Calculated properties

DFT-HSE06 predicts that La5Y3Sb8 (space group #166) has a calculated energy band gap of 0.00 eV.
r²SCAN+rVV10 gives C26H20O4 (space group #2) a ΔE_hull of 245 meV atom⁻¹, an E_coh of 5.26 eV/atom and a ρ of 1.41 g cm⁻³.
DFT-r2SCAN gives SmPtP (space group #187) a main component Vzz of the EFG tensor at P of -4.53 ×10²¹ V/m² and a quadrupole asymmetry parameter for phosphorus of 0.00.
r²SCAN + SOC predicts that SrGa2Te4 (space group #87) has a spin splitting of the valence band of 0.00 meV, an α (VB spin splitting) of 0.00 eV Å, a spin splitting of the conduction band of 0.00 meV and a spin-splitting coefficient α for conduction electrons of 0.00 eV Å.
DFT-r2SCAN predicts that Pd9ZnSb2 (space group P4/mmm) has a formation energy of -0.39 eV/atom.
r²SCAN+U gives CuGaRhO4 (space group #91) a local magnetic moment on Cu of 0.61 μ_B and a local magnetic moment on Rh of 0.12 μ_B.
r²SCAN shifted to the HSE06 gap predicts that Na2RuOsO6 (space group #14) has a calculated E_onset − Eg of 0.06 eV, a photon energy at which the direct absorption coefficient reaches 10 μm⁻¹ of 1.16 eV, an optical absorption coefficient for vertical transitions at a wavelength of 589 nm of 41 per μm and an ideal solar conversion efficiency of a 0.5 micron thick PV cell without phonon-assisted absorption of 27.3 %.
DFT-r2SCAN gives MnZr2Se4 (space group #12) a main component Vzz of the EFG tensor at Mn of -3.36 ×10²¹ V/m², a quadrupole asymmetry parameter for manganese of 0.41, a size of the Mn NMR quadrupolar coupling CQ of 26.8 MHz, a highest Mn NQR frequency of 7.81 MHz, a main component Vzz of the EFG tensor at Zr of -4.42 ×10²¹ V/m² and a quadrupole asymmetry parameter for zirconium of 0.05.
DFT-r2SCAN predicts that Sc3Ir4P4 (space group #71) has a mean Sc Bader volume of 10.2 Å3, a mean Ir Bader volume of 18.2 Å3 and a mean P Bader volume of 15.7 Å3.
r²SCAN+rVV10 predicts that Mn2AsTe2 (space group #166) has a CIE 1976 lightness of 77, a CIE 1976 a* coordinate of 1, a CIE 1976 b* coordinate of 10 and a colour coordinate C* (CIELAB) of 10.
DFT-r2SCAN gives Ti4TaRh3 (space group #123) a bare intraband plasma frequency ħω_p of 4.36 eV, a lowest unscreened intraband plasma energy over electric-field directions of 2.54 eV, a lowest plasmon frequency of 12.22 eV, a solar absorptance αs (opaque) of 40 %, a T_lum (film thickness 10 nm) of 26 % and a hyperbolic bandwidth of 0.00 eV.
DFT-r2SCAN gives Ho5Ir4Si10 (space group #127) a ρ of 9.30 g cm⁻³.
DFT-r2SCAN gives Sc3Ti2Zn3 (space group #71) a V/N of 18.3 A^3/atom.
DFT-r2SCAN gives TiNi9In2 (space group #123) a per-atom electron population of the occupied In(5p) states of 2.5 and a band center ε_5p − EF of occupied In states of -4.08 eV.
r²SCAN+rVV10 gives H2BOF3 (space group #14) a formation energy of -2.27 eV/atom.
DFT-r2SCAN predicts that HfFeCo4 (space group F-43m) has a NN Co–Co separation of 2.37 Å, a closest Fe–Co contact distance of 2.78 Å and a closest Hf–Co contact distance of 2.78 Å.
DFT-r2SCAN predicts that K2Sc(CO3)(PO4) (space group #11) has a m*h (∥ [10−1]) of 33 m₀, an effective hole mass parallel to b of 37 m₀ and a mh* (29° from a) of 44 m₀.
DFT-r2SCAN predicts that ScPt5Ga (space group P4/mmm) has an avg. Bader charge (Sc) of 1.73 e, an avg. Bader charge (Pt) of -0.51 e and an avg. Bader charge (Ga) of 0.85 e.
r²SCAN+rVV10 predicts that PdZrTe2 (space group #156) has a calculated minimum direct band gap of 0.71 eV and a calculated band gap including spin-orbit coupling of 0.14 eV.
r²SCAN+rVV10 predicts that Sb2Te3 (space group Fdd2) has a Sb-5s N(EF) per eV per Sb atom of 0.008, a Sb-5p N(EF) per eV per Sb atom of 0.038, a Te-5s N(EF) per eV per Te atom of 0.002 and a Te-5p N(EF) per eV per Te atom of 0.033.
DFT-r2SCAN predicts that Ti4MnRu5 (space group P4/mmm) has a Ti-3d N(EF) per eV per Ti atom of 0.26, a Mn-3d N(EF) per eV per Mn atom of 0.35 and a Ru-4d N(EF) per eV per Ru atom of 0.24.
DFT-HSE06 predicts that VAsTe (space group Immm) has a calculated energy band gap of 0.00 eV.
r²SCAN+rVV10 shifted to the HSE06 gap predicts that Al2SbTe4 (space group P4/nnc) has a long-wavelength refractive index of 3.22, a high-frequency dielectric constant ε∞ of 10.4, a refractive index n (λ = 589 nm) of 4.28, a long-wavelength Δn of 0.427, a birefringence at 589 nm of 1.265 and a photon energy at which the direct absorption coefficient reaches 1 μm⁻¹ of 2.13 eV.
DFT-r2SCAN gives SrAl2SiO6 (space group #15) a per-atom electron population of the occupied Al(3p) states of 0.7, an occupied Al 3p band center relative to the valence band maximum of -3.29 eV, a per-atom electron population of the occupied Si(3p) states of 0.9, an occupied Si 3p band center relative to the valence band maximum of -4.64 eV, a per-atom electron population of the occupied O(2p) states of 5.2 and an occupied O 2p band center relative to the valence band maximum of -2.51 eV.
DFT-r2SCAN predicts that SrZn2AlGe (space group #44) has a real part of the dielectric function at 633 nm of 11 and an absorptive part ε2 of the complex permittivity for 633 nm light of 19.
GW (G0W0@r²SCAN) predicts that ordered Mg0.5Hg0.5Te (space group #160) has a calculated energy band gap of 1.19 eV.
r²SCAN+rVV10 gives Ba2Al (space group #139) an electronic density of states at the Fermi level N(EF) of 0.60 per eV per atom.
r²SCAN+rVV10 predicts that Na2ThPuSe4 (space group P2/m) has a closest Th–Se contact distance of 2.91 Å, a closest Pu–Se contact distance of 2.97 Å and a closest Na–Se contact distance of 2.99 Å.
DFT-r2SCAN gives BaMgAu4Ga2 (space group R-3m) a hyperbolic bandwidth of 0.00 eV and a mean imaginary dielectric constant ε₂ due to interband transitions at wavelengths of 800 to 2500 nm of 38.
r²SCAN+rVV10 gives C26H39Cl2N2O4Y (space group #5) a ΔE_hull of 178 meV atom⁻¹, an E_coh of 4.61 eV/atom and a ρ of 1.52 g cm⁻³.
DFT-r2SCAN gives Ca4Ni4Sn3 (space group Cmcm) a plasma energy ħω_p of 3.17 eV, an RMS Fermi velocity of 4.23 ×10⁵ m/s, a ρ0 × λ of 23.1 ×10⁻¹⁶ Ω m², a ħω_p,min of 1.10 eV, a largest intraband plasma frequency of 4.68 eV and a ρ × λ (best axis) of 11.4 ×10⁻¹⁶ Ω m².
DFT-r2SCAN predicts that TiMo8 (space group #12) has a single-crystal elastic constant C11 of 382 GPa, a single-crystal elastic constant C12 of 182 GPa, a single-crystal elastic constant C13 of 197 GPa, a single-crystal elastic constant C22 of 394 GPa, a single-crystal elastic constant C23 of 185 GPa and a single-crystal elastic constant C33 of 378 GPa.